DFT results

Formula & Space group & Case & Theory & Remark & Emission width at 0 K (hole capture at charge +1) [eV] \\
\hline
monoclinic hafnia & P2$_{1}$/c & H$_\text{i}$-N$_\text{i}$ associate, total magnetic moment 0 μB for q = +2 and 1 μB for q = +1, metastable configuration at q = +1 & HISS & one charge is never the lowest (negative U); the host also self-traps holes; such values missed their lab check & 0.56 \\